Computed values

crystal  symmetry  system  functional  remark  result
TS2 of HO2⁻-mediated oxidation of the Si-Si bond in the SiH2(SiH3)-SiH3 cluster (silicon model) in aqueous solution  -  6 further explicit waters, etchant at 1 mol/L, multistep oxidation; at this point: Si-O forms, Si-Si breaks and O-O breaks  ωB97M-V/SMD//B3LYP-D4  -  Wiberg bond index (WBI) for the Si-Si bond to the departing group 0.68; IAO partial charge of the central Si 0.15 e; IAO partial charge of the leaving silicon atom 0.67 e; bond order (Wiberg) of the nascent Si–O bond 0.18
trigonal Ta2N (tantalum heminitride)  P-31m  Ir substituting for Ta, chemical-potential range limited by precipitation of the pure elements or by vacancies forming spontaneously, without other compounds as competing phases  r2SCAN  not checked against measurements  solution energy of Ir under Ta-rich conditions, relative to bulk Ir 2.67 eV; solution energy of Ir under N-rich conditions, relative to bulk Ir 1.13 eV
m-zirconium oxide  -  defect pair of Al substituting for Zr and N substituting for O, charge +1, spin 1/2, on the O site with 3 Zr at a mean 2.09 Å, about C1 symmetry, nucleus: Al with 4 O at 1.79 to 2.08 Å and 1 N at 1.93 Å, part of the defect, 1.93 Å from the atom with the most spin  DD-PBE0 on HSE06 geometries  this charge is never the stable one; the isotropic part lacks core polarization  a_iso(²⁷Al) -27.8 MHz; ²⁷Al anisotropic hyperfine constant b (A∥ = a + 2b) 0.76 MHz
4H-carborundum  -  defect pair of antisite Si on the C sublattice and F in an interstitial position, 4H polytype, charge 0, spin 1/2, on the hexagonal site of C, about Cs symmetry, nucleus: Si with 3 C at 1.87 to 1.88 Å and 1 Si at 2.18 Å, 2.18 Å from the atom with the most spin, mean of 2 alike  HSE06  this charge is never the stable one  N↑ − N↓ in the atom's Voronoi cell 0.018 electrons; integrated s spin density inside the atomic PAW sphere 0.001 electrons; p-orbital spin population in the atom's PAW sphere 0.007 electrons; atomic d spin population ρ_d (PAW sphere) 0.004 electrons
amorphous Si2N2O  -  reaction Si-N + HCl → Si-Cl + H-N of one molecule with one Si-N bond, at one 1.73 Å bond picked for a low transition state, with the attacked Si bonded to 1 O and 3 N, and the leaving N to 3 Si at angles of 93° and 156° to the bond  transition-state theory on r²SCAN+rVV10  not checked against measurements; a learned potential made the glass; may be several orders of magnitude too high; rough, as the saddle's unstable mode wasn't resolved; the attacked bond doesn't fully break; a higher saddle may lie on the way; no tunnelling or back reaction  log10(k/s⁻¹) at 25 °C, with the molecule already next to the bond 1.2; base-10 logarithm of the per-bond reaction rate in s⁻¹ under equilibrium with the gas phase (p = 1 bar, T = 25 °C) -11.8
a Ge dangling bond (backed by three Ge) with added NH2 near the interface of Al2O3 on Ge(001)  -  0.5 Å into the Ge from interface 2, the lower (001) face of Ge against Al2O3  HSE06  one site in one model; shallow levels aren't counted; a lower structure may be missing; its depth differs with its charge  thermodynamically stable charge state across the entire band gap of Ge 0.00 e
aqueous Si(OH)3-OSi(OH)2F + HF2⁻ reaction (Si–O cleavage, SiO2 cluster model)  -  associative pathway, 3 additional explicit waters, etchant concentration 1 mol/L  ωB97M-V/SMD//B3LYP-D4  this method missed its lab check  ΔE_elec of the reactant complex vs. separated reactants -86.8 kJ mol⁻¹; relative electronic energy of TS1 (Si–F bond forming, separated reactants = 0) -44.7 kJ mol⁻¹; electronic energy of the adduct intermediate relative to the separated reactants -68.3 kJ mol⁻¹; ΔE(TS2, Si–O cleavage + H transfer) vs. separated reactants -54.6 kJ mol⁻¹; electronic energy of the post-reactive complex measured from the reactants at infinite separation -80.7 kJ mol⁻¹
amorphous Ru72Al18N10  -  melt-quenched  LDA on PBEsol geometries  a learned potential made the glass  DOS at E_F 0.85 states/(eV atom)
silanol-terminated SiO2 (α-cristobalite, (101) face) with 4.9 single ≡Si–OH sites per nm²  -  C atom (in C10H10Y; bonded to H, 2 C and Y; one of 10 alike) of the adsorbed product of the step O-H* + YCp3 → O-Y(C5H5)2* + CpH, areal coverage of 0.61 per square nanometer  r²SCAN on r²SCAN+rVV10 geometries  the product may have lower forms  ground-state q_Bader(C) -0.13 e; Bader charge on core-ionised C, counting the hole's positive charge -1.26 e; number of electrons gained by the adsorbate on core-hole formation from Bader analysis, which overestimates the charge transfer 0.08; range of initial-state C 1s core-level shifts among like atoms (max − min) 0.13 eV
gas-phase dissociative ionization e⁻ + MgCl(NEtMe) → Mg(NEtMe)⁺ (rearranged) + Cl + 2 e⁻  -  -  PBE0-D3(BJ)//ωB97X-D3(BJ)  not checked against measurements  minimum energy thermochemically required for the reaction at 0 K 11.45 eV
Ga7AlAs8  F-43m  Sn on As's site, an ordered alloy, on the 16e site with 4 Ga neighbours at a mean 2.46 Å  HSE06  this charge state isn't settled  nearest-neighbour distance d_NN of Sn (neighbour: Ga), charge +1 2.56 angstrom; displacement of Sn from the lattice site in charge state +1 0.04 angstrom
reaction NiH(tmeda)Cl* → Ni(tmeda)Cl* + H* on Al-terminated NiAl(100)  -  tmeda: tetramethylethylenediamine  optB88-vdW//rev-vdW-DF2  this method puts whole depositions too far uphill  reaction energy with each species adsorbed separately 0.07 eV